First-principles data

crystal, case, method, remark, isotropic part of the ⁸⁹Y hyperfine tensor [MHz], ⁸⁹Y dipolar hyperfine coupling constant T (A∥ = A_iso + 2T) [MHz]
cubic Y₂O₃, "Si_Y, charge +2, spin 1/2, on the Y site with 6 O at a mean 2.28 Å, about C1 symmetry, nucleus: Y with 6 O at 2.21 to 2.53 Å, 2.34 Å from the atom with the most spin", HSE06, the isotropic part lacks core polarization, 5.43, 0.14